Within r2SCAN, Gd3O3N [R3m] is found to have a net spin moment of 0.00 μ_B/atom.